Compound & Case & Theory & Remark & Minimum H-Ir distance between adsorbate H and surface Ir [Å] & Largest change in C–H bond distance upon adsorption [Å] & Largest change in C–O bond distance upon adsorption [Å] \\
\hline
Si(OEt)4 adsorbed on Ir(111), with a quarter layer of O in fcc hollows (2×2) & not dissociated, surface concentration 0.98E14 cm-2 & r²SCAN+rVV10 & at best metastable, as a reacted form is lower in r2SCAN+rVV10 & 2.06 & 0.048 & -0.024 \\